DFT results

Task: estimate the RPBE//r²SCAN+rVV10 result for the etch step (*O)3SiCl + HF(g) + NH3(g) → (*O)2SiClF + *OH + NH3(g) (HF breaking the Si-O back bond, with NH3 as the proton's relay) on α-cristobalite SiO2(101) with 4.9 Cl per nm² (1.63 nm² cell) (remark: not checked against measurements).
Answer: co-adsorption energy of the two reactant molecules (negative if bound) -0.27 eV, relative energy of the separated products (separated reactants = 0) 0.56 eV, ΔE_rxn (separated reactants → separated products, best site found) 0.07 eV and E(adsorbed products) − E(separated reactants) 0.47 eV

Task: estimate the r²SCAN+rVV10 result for a surface O atom (bonded to 2 H and Hf; donating an H bond to O; 1.2 Å below the adsorbate-free surface's top heavy atom) beside reacted GeCl4 (split into Cl3Ge (on O) and Cl (on Hf)) on amorphous HfO₂ with 6.7 OH groups/nm² (surface coverage 0.84 nm⁻²) (remark: one small patch, and a learned potential made the glass; other products may be lower).
Answer: smallest bond length d(O–H) 0.96 angstrom, largest bonded O–H distance 1.04 angstrom, length of the O–Hf bond 2.17 angstrom and H···acceptor distance of the hydrogen bond donated to O 1.46 angstrom